| Crystal | Symmetry | Theory | Result | observed |
|---|---|---|---|---|
| Cs2ThCl6 | P-3m1, trigonal | HSE06 hybrid DFT | calculated minimum direct energy gap 6.34 eV | - |
| PbS | P6_3/m, hexagonal | DFT (PBE) | E_form -0.4 eV atom⁻¹ | PbS (Fm-3m): formation enthalpy -98 kJ/mol (298 K) |
| Na3Co4S8 | P-3m1, trigonal | DFT (PBE) | E_form -0.6 eV atom⁻¹ | - |
| Cs2TiWN4 | I-4, tetragonal | DFT (PBE) | calculated band gap E_g 1.5 eV | - |
| NiFeOF3 | Pmmm, orthorhombic | r2SCAN+U | maximum magnetic moment on an individual atom 4.01 μB; spontaneous magnetization 0.00 T; ferromagnetic stabilization energy relative to the lowest competing magnetic order -102 meV per magnetic atom | - |
| InVCl3 | R-3, rhombohedral | r2SCAN+U+rVV10 | E_form -1.3 eV atom⁻¹ | - |
| Rb2AgRhCl6 | Fm-3m, cubic | HSE06 hybrid DFT | calculated minimum direct energy gap 2.29 eV | - |
| Rb2CeBr4F2 | C2/m | HSE06 hybrid DFT | calculated band gap E_g 2.6 eV | - |